[r2SCAN with spin–orbit coupling] Sr3Ga2As4 (C2/c), holes: thermopower at 900 K for a doping level of 1e+18 cm⁻³ = 526 uV/K, thermopower at 900 K for a doping level of 1e+19 cm⁻³ = 339 uV/K, thermopower at 900 K for a doping level of 1e+20 cm⁻³ = 166 uV/K, thermopower at 900 K for a doping level of 1e+21 cm⁻³ = 64 uV/K
[r2SCAN and r2SCAN+rVV10] Cu₂MgSiTe₄ (I4̄2m): εs = 10.7
[DFT-r2SCAN] antifluorite Ir₂P: plasma energy ħω_p = 7.9 eV, root mean square electron velocity on the Fermi surface = 1.17 ×10⁶ m/s, total DOS at the Fermi level (both spins) = 0.25 per eV per atom, electron–phonon coupling constant λ = 0.25, transport e-ph coupling strength (λtr) = 0.22, phonon energy at which the cumulative transport electron-phonon coupling reaches half its total = 16 meV
[r2SCAN+U] NiPtO₃ (R3̄), temp. 600 K: lattice thermal conductivity along the a axis = 13 W/(m K), κL along b = 13 W/(m K), κph ∥ c = 8.5 W/(m K)
[DFT-r2SCAN] RbScS₂ (R3̄m), temp. 600 K: lattice thermal conductivity κL = 2.2 W/(m K), lattice thermal conductivity κl in the absence of isotopic disorder = 2.2 W/(m K), lattice thermal conductivity of a polycrystal with 100 nm grains = 1.8 W/(m K), thermal diffusivity α (lattice only) = 1.3 mm²/s, volumetric specific heat at constant volume = 1.67 MJ/(m³ K), heat-capacity-weighted relative anharmonic linewidth (% of phonon frequency) = 4.5
[r2SCAN+rVV10] ordered Sr₀.₅Ca₀.₅Te (R3̄m): energy above the ground-state hull = 6 meV atom⁻¹, cohesion energy = 4.27 eV atom⁻¹, volumetric mass density = 4.62 g/cm^3, energy of formation including the spin-orbit interaction = -1.968 eV atom⁻¹
[DFT-r2SCAN] K₂Pb₂O₃ (I2₁3): largest longitudinal component of the piezoelectric stress tensor in any direction = 0.02 C/m², largest longitudinal piezoelectric charge coefficient = 0.6 pC/N, maximum shear piezoelectric coefficient d = 1.1 pC/N, magnitude of dh = 0.0 pC/N, maximum longitudinal piezoelectric voltage coefficient = 7.3 mV m/N, square of the maximum thickness-mode electromechanical coupling factor = 0.0 %
[DFT-r2SCAN] ScTi₂N₂ (Immm): volume = 12.3 Å³ per atom
[r2SCAN with spin–orbit coupling] Na₂BaMg(PO₄)₂ (P3̄), conduction electrons: thermopower at 600 K for a doping level of 1e+18 cm⁻³ = -486 uV/K, thermopower at 600 K for a doping level of 1e+19 cm⁻³ = -290 uV/K, thermopower at 600 K for a doping level of 1e+20 cm⁻³ = -118 uV/K
[DFT-r2SCAN] YPS4 (I41/acd): average on-site force constant of Y = 100 N/m, average on-site force constant of P = 398 N/m, average on-site force constant of S = 154 N/m
[r2SCAN with spin–orbit coupling] stannite Cu₂BeSnS₄ (remark: The undoped crystal's own electrons and holes change the coefficient by 10 μV/K or more up to 10¹⁹ per cm³ at 600 K and up to 10²⁰ at 900 K, and the second set's often at heavier doping and lower temperature too. Those values, of which some even have their sign reversed, hang on the gap, and on giving electrons and holes the same relaxation time. r2SCAN usually makes a gap too narrow. HSE06 gives these bands a gap of 1.16 eV): thermopower of the undoped material at 300 K assuming DOS-proportional scattering = -555 uV/K, thermopower of the undoped material at 600 K assuming DOS-proportional scattering = -277 uV/K, thermopower of the undoped material at 900 K assuming DOS-proportional scattering = -188 uV/K
[HSE06 with spin–orbit coupling] Al₂GeO₄ (Ama2), conduction electrons: (S²σ/τ)_max at T = 300 K = 12 ×10¹⁰ W/(m K² s), (S²σ/τ)_max at T = 600 K = 29 ×10¹⁰ W/(m K² s), (S²σ/τ)_max at T = 900 K = 40 ×10¹⁰ W/(m K² s)
[r2SCAN+U+rVV10] KMgMnCl₆ (C2/c), temp. 300 K: upper cut-off frequency enclosing 50% of the integrated spectral thermal conductivity κ(ω) for 100 nm grains = 39 cm⁻¹, upper cut-off frequency enclosing 90% of the integrated spectral thermal conductivity κ(ω) for 100 nm grains = 137 cm⁻¹
[DFT-r2SCAN] Zn2BeO3 (Imm2): vibrational free energy at 50 K = 76 meV atom⁻¹, vibrational free energy at 100 K = 74 meV atom⁻¹, vibrational free energy at 200 K = 67 meV atom⁻¹, vibrational free energy at 298 K = 53 meV atom⁻¹, vibrational free energy at 600 K = -25 meV atom⁻¹, vibrational free energy at 1000 K = -181 meV atom⁻¹
[HSE06 with spin–orbit coupling] Ba2HfSe4 (I4/mmm), electrons: thermopower at 300 K for a doping level of 1e+18 cm⁻³ = -428 uV/K, thermopower at 300 K for a doping level of 1e+19 cm⁻³ = -230 uV/K, thermopower at 300 K for a doping level of 1e+20 cm⁻³ = -56 uV/K
[DFT-r2SCAN] GdCuS₂ (P2₁/c), temp. 300 K: lattice thermal conductivity κL = 1.9 W/(m K), lattice thermal conductivity κl in the absence of isotopic disorder = 1.9 W/(m K), lattice thermal conductivity of a polycrystal with 100 nm grains = 1.3 W/(m K), thermal diffusivity α (lattice only) = 0.93 mm²/s, volumetric specific heat at constant volume = 2.04 MJ/(m³ K), heat-capacity-weighted relative anharmonic linewidth (% of phonon frequency) = 4.3